Computed values

Task: estimate the DFT (r2SCAN) result for Hf5AlC2 in P-6m2.
Answer: electronic density of states near the Fermi level (within about 0.2 eV) 0.353 states/eV per atom

Task: estimate the r2SCAN+rVV10 result for ScCrW₄ in Cm, monoclinic (P = 1.5 GPa).
Answer: electronic density of states near the Fermi level (within about 0.2 eV) 0.673 states/eV per atom

Task: estimate the rMS-RPBEl result for CaLaZn in I4mm, tetragonal.
Answer: electronic density of states near the Fermi level (within about 0.2 eV) 0.930 states/eV per atom and avg. Fermi velocity vF 2.565 10⁵ m/s

Q: What does hybrid DFT (HSE06) give for Ag3Sn5 in Pmmm (remark: doubtful)?
A: The electronic density of states near the Fermi level (within about 0.2 eV) is 0.264 states/eV per atom.

Q: What does DFT (r2SCAN) give for K2CuAuF6 in I4/mmm?
A: The electronic density of states near the Fermi level (within about 0.2 eV) is 0.186 states/eV per atom.

Q: What does DFT-PBEsol give for MoFe4Au in F-43m (remark: doubtful)?
A: The electronic density of states near the Fermi level (within about 0.2 eV) is 0.857 states/eV per atom, the spin polarization near the Fermi level is -14.67 % and the largest on-site spin moment is 1.737 Bohr magnetons.

Task: estimate the DFT-PBEsol result for Ni4Pt3 in Imm2.
Answer: electronic density of states near the Fermi level (within about 0.2 eV) 1.571 states/eV per atom, spin polarization near the Fermi level -55.56 % and largest on-site spin moment 0.716 Bohr magnetons

Q: What does HLE17 give for LaRu₂GeSi in I4mm, tetragonal (+2.25% biaxial strain parallel to (001))?
A: The electronic density of states near the Fermi level (within about 0.2 eV) is 0.569 states/eV per atom.

Task: estimate the hybrid DFT (HSE06) result for CoPtPd₂Si₅ in P3m1, trigonal (under uniaxial strain of -1.5% in the [0001] direction).
Answer: electronic density of states near the Fermi level (within about 0.2 eV) 0.283 states/eV per atom, ΔE vs. the undeformed cell 1.278 meV/atom and uniaxial stress (+ tensile, − compressive) -1.772 GPa

Task: estimate the DFT (r2SCAN) result for WRu in Pmma, orthorhombic.
Answer: electronic density of states near the Fermi level (within about 0.2 eV) 0.987 states/eV per atom and avg. Fermi velocity vF 3.968 10⁵ m/s

Q: What does vdW-DF-C09 give for Mg₄LaAl₃ in P4/mmm, tetragonal (in the Mg₄LaGa₃ lattice)?
A: The electronic density of states near the Fermi level (within about 0.2 eV) is 0.375 states/eV per atom.

Q: What does DFT (r2SCAN) give for V2NiAl2B2 in Cmmm?
A: The electronic density of states near the Fermi level (within about 0.2 eV) is 0.601 states/eV per atom.

Task: estimate the DFT-PBEsol result for Pt₂Cu₃ in I4/mmm, tetragonal.
Answer: electronic density of states near the Fermi level (within about 0.2 eV) 0.551 states/eV per atom, GH 66.83 GPa, Hill Young's modulus EH 181.4 GPa, c11 318.7 GPa, c12 148.1 GPa and c13 197.4 GPa

Q: What does DFT (r2SCAN) give for TaPd₆Zn in P4/mmm, tetragonal (P = 6 GPa) (remark: doubtful)?
A: The electronic density of states near the Fermi level (within about 0.2 eV) is 0.355 states/eV per atom.

Q: What does DFT (LDA) give for Hf5MoCo4 in P4/mmm (+3% shear strain between [100] and [001])?
A: The electronic density of states near the Fermi level (within about 0.2 eV) is 1.004 states/eV per atom, the spin polarization near the Fermi level is -1.74 % and the largest on-site spin moment is 0.502 Bohr magnetons.

Q: What does DFT-PBEsol give for MgIn₂ in I4/mmm, tetragonal (under uniaxial strain of +1.5% in the [110] direction)?
A: The electronic density of states near the Fermi level (within about 0.2 eV) is 0.445 states/eV per atom, the avg. Fermi velocity vF is 11.02 10⁵ m/s, the ΔE vs. the undeformed cell is -0.224 meV/atom and the uniaxial stress (+ tensile, − compressive) is 0.160 GPa.